First-principles data

| formula | case | theory | remark | quadrupole coupling C_Q of ¹⁷O [MHz] |
|---|---|---|---|---|
| amorphous InGaO_x (In/Ga = 2/1) | O atom (bonded to 3 In and 1 Ga at 2.10 to 2.36 Å), defect-free, melt-quenched sample 4 | HSE06 on r2SCAN geometries | such values missed their lab check; a learned potential made the glass | 3.07 |